Simulation summary

HSE06 hybrid DFT predicts that magnesium cobalt manganese fluoride (MgCoMnF₆) (P3̄1c) has a calculated energy gap of 4.93 eV.

r2SCAN meta-GGA gives YRu₂Ge₂B (P4/mmm) a lightness in the CIE L*a*b* color space of 70, an a* coordinate in CIELAB color space of 4, a b* of 2 and a chroma (C*ab) of 4.

r2SCAN meta-GGA gives lutetium iridium germanide (Lu₃Ir₂Ge₃) (Cmcm) a DOS at EF of 0.34 per eV per atom.

r2SCAN meta-GGA predicts that intermetallic VMoPd₄ (Pmmm) has a cell volume per atom of 14.6 A^3/atom.

HSE06 hybrid DFT gives Ba2BiIrO6 (P-1) a magnitude of the largest Ir magnetic moment within atomic spheres of 0.95 Bohr magnetons and a magnitude of the largest O magnetic moment within atomic spheres of 0.11 Bohr magnetons.

r2SCAN meta-GGA predicts that intermetallic Ba₂AgAu₄In₃ (P4̄m2) has an ε′(633 nm) of -9.6 and an imaginary permittivity ε″ at 633 nm of 15.

r2SCAN meta-GGA predicts that intermetallic YMg₉Cu₂ (I4₁/amd) has an Y 4d PDOS per atom integrated over occupied states of 2.6, an EF-referenced center of mass of the occupied Y 4d partial DOS of -1.12 eV, a Cu 3d PDOS per atom integrated over occupied states of 9.9 and an EF-referenced center of mass of the occupied Cu 3d partial DOS of -2.99 eV.

r2SCAN+rVV10 gives C12H12N2O2S (P-1) an elastic tensor component C11 of 17.7 GPa, an elastic tensor component C12 of 4.5 GPa, an elastic tensor component C13 of 8.9 GPa, an elastic tensor component C22 of 31.0 GPa, an elastic tensor component C23 of 7.2 GPa and an elastic tensor component C33 of 34.2 GPa.